Computed values

[r2SCAN+D4] monoclinic AuFHgS (C2/c, No. 15): formation energy = -0.70 eV/atom
[PBE] NaB3O5 (Cc), no spin: formation energy = -2.35 eV/atom [measured: NaB3O5 (phase not stated): formation enthalpy = -2.6534 eV/atom (298 K)]